Calculated properties

| compound | system | theory | remark | infrared intensity (per cell, field normal to the surface) [km/mol] |
|---|---|---|---|---|
| α-cristobalite SiO2(101) with 4.9 single silanols per nm² | band of the Si-O stretch of OH bonded to Si (2 modes per cell) at the reacting site after the step Hf-O-H* + SiH(NMe2)3 → Hf-O-SiH(NMe2)2* + HNMe2 (earlier: HfCl4 binds at O-H and loses Cl as HCl, then H2O replaces the grafted group's Cl with OH, releasing HCl (three times)), 1.6 nm² cell | r²SCAN+rVV10 | not checked against measurements; the product may have lower forms | 93 |